r²SCAN on r²SCAN+rVV10 geometries run on amorphous HfO2 with 6.7 OH per nm², surface O atom (bonded to 2 H and Hf; donating an H bond to O; 0.1 Å below the adsorbate-free surface's top heavy atom) beside reacted SiI4 (split into I3Si (on O) and I (on Hf)), coverage 0.84 per nm² (remark: one small patch, and a learned potential made the glass; other products may be lower) finished: initial-state Bader charge of O (no core hole) = -1.32 e, Bader atomic charge q(O) in the core-hole final state, hole charge counted = -1.03 e
r²SCAN on r²SCAN+rVV10 geometries run on α-cristobalite SiO2(101) with 4.9 single silanols per nm², O atom (in Cl3HMoO2; bonded to H, O and Mo; donating an H bond to O) of the adsorbed product of the step O-MoCl4* + H2O2 → O-MoCl3(OOH)* + HCl (earlier: MoCl5 binds at O-H and loses Cl as HCl), coverage 0.61 per nm² (remark: the product may have lower forms; less sure, as electrons probably drifted into a level that the hole pulls down) finished: Bader atomic charge q(O) in the core-hole final state, hole charge counted = -0.44 e, extra electrons in the adsorbate's Bader volumes with the core hole relative to the ground state (overestimate of charge transfer) = 0.20
r²SCAN on r²SCAN+rVV10 geometries run on hydroxylated α-Al₂O₃(0001) surface with 15.3 bridging OH groups per nm², O atom (in Cl2OV; bonded to V; accepting an H bond from O) of the adsorbed product of the step O-H* + VOCl3 → O-VOCl2* + HCl, coverage 0.73 per nm² (remark: the product may have lower forms; less sure, as electrons probably drifted into a level that the hole pulls down) finished: Bader atomic charge q(O) in the core-hole final state, hole charge counted = -0.50 e, extra electrons in the adsorbate's Bader volumes with the core hole relative to the ground state (overestimate of charge transfer) = 0.39
DFT-r2SCAN run on hexagonal La₂O₃, Al–Hf complex (Al_La–Hf_La), charge -1 finished: Q_O (Bader, single atom at r = 3.6 Å from the defect centre) = -1.42 e, q_Bader(O) averaged over 2 atoms 3.7 Å from the defect center = -1.42 e, q_Bader(O) averaged over 2 atoms 4.1 Å from the defect center = -1.41 e, Q_La (Bader, single atom at r = 4.3 Å from the defect centre) = 2.09 e, Q_La (Bader, single atom at r = 4.7 Å from the defect centre) = 2.01 e, Q_O (Bader, single atom at r = 5.3 Å from the defect centre) = -1.42 e
r²SCAN on r²SCAN+rVV10 geometries run on hydroxylated m-ZrO₂(1̄11) at a bridging OH coverage of 4.5 nm⁻², O atom (in OS; bonded to S, and to Zr of the surface) of reacted SOCl2 (split into OS (on O and Zr), HCl (with H from the slab, on Zr) and Cl (on Zr)), coverage 0.75 per nm² (remark: other products may be lower) finished: initial-state Bader charge of O (no core hole) = -1.31 e, Bader atomic charge q(O) in the core-hole final state, hole charge counted = -0.76 e, extra electrons in the adsorbate's Bader volumes with the core hole relative to the ground state (overestimate of charge transfer) = 0.37